Computed values

crystal; space group; functional; enthalpy of formation [eV per atom]
CoIrPt4; Cmmm; MACE-MPA-0 (machine-learned potential); 0.0